1. Sb-doped monoclinic ZrO2 (P21/c) with Sb on 18.8% of cation sites and charge-compensating vacancies on 4.69% of O sites, zero external stress, random alloy modelled by one Zr26Sb6O61 SQS: LDA (remark: not checked against measurements) energy above the polar orthorhombic phase (Pca2_1) 5.9 meV per formula unit
2. gas-phase reaction ZnH(CF3) → Zn + CHF3: ωB97M(2)//PBE0-D3(BJ) (remark: not checked against measurements) reaction enthalpy ΔHr at T = 298 K -41.6 kJ mol⁻¹
3. NH4⁺-assisted Si–Ge cleavage by aqueous HF2⁻ in the SiH2(GeH3)-GeH3 model of SiGe, 3 more waters included explicitly, 1 mol dm⁻³ etchant with its components already associated, proceeds associatively: ωB97M-V/SMD//B3LYP-D4 (remark: this method missed its lab check) product complex (PC) electronic energy relative to infinitely separated reactants -102.8 kJ mol⁻¹
4. gas-phase reaction [BFCl2]2 → 2 BFCl2: ωB97M(2)//PBE0-D3(BJ) (remark: not checked against measurements; the dimer is a loose pair) ΔH_diss(298 K) 5.6 kJ mol⁻¹